Calculated properties

- sapphire (aluminium oxide), vacancy–Si defect pair (V_Al–Si_Al), charge -1, spin 1/2, about C1 symmetry, nucleus: Al with 6 O at 1.84 to 1.99 Å, 1.99 Å from the atom with the most spin: PBEsol on HSE06 geometries quadrupole coupling eQVzz/h of ²⁷Al 3.37 MHz, net spin on the atom (in its Voronoi cell) -0.004 electrons